DFT results

1. Ba2NiAs2 (barium nickel arsenide) (C2/m, No. 12): r2SCAN volume 29 Å³ per atom
2. Co4As11Te (Cm, No. 8): r2SCAN volume 18 Å³ per atom
3. ScGaHfO5 (I4/mmm): r2SCAN volume 13 Å³ per atom
4. CoZn intermetallic (P2_1/m, No. 11): r2SCAN volume 12 Å³ per atom
5. Li2Sc3AsS4 (R-3m, No. 166): r2SCAN volume 19 Å³ per atom
6. C6O3N6 (P2_1, No. 4): HSE06+D3 volume 13 Å³ per atom
7. MoNiIrSi2 (Pbcm): r2SCAN volume 13 Å³ per atom
8. SrTa3Au intermetallic (Pmma, No. 51): r2SCAN volume 24 Å³ per atom
9. Ca3Be2Si3 (calcium beryllium silicide) (Cmcm, No. 63): PBEsol volume 20 Å³ per atom
10. Lu2Fe3Ru intermetallic (P6_3/mmc, No. 194): PBEsol volume 15 Å³ per atom
11. CaPbCu2F8 (calcium lead copper fluoride) (P4/mcc, No. 124): r2SCAN+U volume 14 Å³ per atom
12. FeGeSi (Cmce): r2SCAN volume 13 Å³ per atom
13. In2SnO5 (indium tin oxide) (Pnma, No. 62): r2SCAN+rVV10 volume 12 Å³ per atom
14. CuMgGe3N5 (P2_1, No. 4): r2SCAN volume 11 Å³ per atom
15. ZnCo4Fe6GeO16 (Cm, No. 8): r2SCAN+U volume 11 Å³ per atom
16. Sc2TiAl intermetallic (Cmcm, No. 63): r2SCAN volume 20 Å³ per atom